Calculated properties

When bond scission in SiH2Cl2* yielding SiH2Cl* + Cl* on Si-terminated CoSi2(111) after adsorption of an additional 16.1 Si atoms nm⁻² (slab area 1.12 × 10⁻¹⁴ cm² per cell) is calculated with rev-vdW-DF2, the Cl-Si bond length in the transition state (breaking bond) is 2.22 Å, the absolute value of the transition-state imaginary frequency, frozen slab is 122 cm⁻¹, the net adsorbate charge at the transition state from Bader analysis is -0.33 e and the ΔZPE‡ (forward) is -0.03 eV.

When the bond-breaking step that turns adsorbed Si2Cl6 into adsorbed SiCl2SiCl3 plus chlorine adatom on Ni/Si-terminated NiSi(111) is calculated with rev-vdW-DF2, the Cl-Si bond length in the transition state (breaking bond) is 2.18 Å, the absolute value of the transition-state imaginary frequency, frozen slab is 53 cm⁻¹, the net adsorbate charge at the transition state from Bader analysis is -0.38 e and the ΔZPE‡ (forward) is -0.03 eV.

When cyclo[CH(SiCl2)CHCHCHCH]* ⟶ cyclo[CH(SiCl)CHCHCHCH]* + Cl* on TaSi2(10-12) with Si termination is calculated with rev-vdW-DF2, the Cl-Si bond length in the transition state (breaking bond) is 2.76 Å, the absolute value of the transition-state imaginary frequency, frozen slab is 128 cm⁻¹, the net adsorbate charge at the transition state from Bader analysis is -1.84 e and the ΔZPE‡ (forward) is -0.02 eV.

We ran rev-vdW-DF2 on the reaction SiClI2* → SiI2* + Cl* on Ni-terminated δ-Ni2Si(100) (axes b < a < c) (remark: the barrier may be far too high, as the path may not begin at the reactant's lowest pose) and found that its Cl-Si bond length in the transition state (breaking bond) is 2.88 Å, its absolute value of the transition-state imaginary frequency, frozen slab is 75 cm⁻¹, its net adsorbate charge at the transition state from Bader analysis is -0.16 e and its ΔZPE‡ (forward) is -0.01 eV.

When SiHCl2* → SiHCl* + Cl* on Ir(111) is calculated with rev-vdW-DF2, the Cl-Si bond length in the transition state (breaking bond) is 2.48 Å, the absolute value of the transition-state imaginary frequency, frozen slab is 80 cm⁻¹, the net adsorbate charge at the transition state from Bader analysis is 0.47 e and the ΔZPE‡ (forward) is -0.02 eV.

We ran rev-vdW-DF2 on SiClI* → SiI* + Cl* on Si-terminated TiSi(210) (b < c < a) and found that its Cl-Si bond length in the transition state (breaking bond) is 3.02 Å, its absolute value of the transition-state imaginary frequency, frozen slab is 80 cm⁻¹, its net adsorbate charge at the transition state from Bader analysis is -0.78 e and its ΔZPE‡ (forward) is -0.01 eV.

When the reaction SiCl3* → SiCl2* + Cl* on Mo(321) is calculated with rev-vdW-DF2 (remark: a reactant or product has no intact minimum; further bonds break past the saddle), the Cl-Si bond length in the transition state (breaking bond) is 2.70 Å, the absolute value of the transition-state imaginary frequency, frozen slab is 115 cm⁻¹, the net adsorbate charge at the transition state from Bader analysis is -0.84 e and the ΔZPE‡ (forward) is -0.01 eV.